DFT results

| crystal | system | method | remark | (0/-) thermodynamic transition level below the conduction band edge [eV] | (-/2-) thermodynamic transition level below the conduction band edge [eV] | (0/-) thermodynamic transition level above the valence band edge [eV] | (-/2-) thermodynamic transition level above the valence band edge [eV] |
|---|---|---|---|---|---|---|---|
| O interstitial in amorphous InGaZnO4 | at a site where it rests at charge 0 as a peroxide ion, with O bonded to Ga at 1.86 Å, and O bonded to Zn at 2.01 Å, In at 2.15 Å | HISS | a learned potential made the glass; not checked against measurements, and a related check on crystals missed; a single hole may be bound too weakly; one site in one model | 0.82 | 1.78 | 2.63 | 1.67 |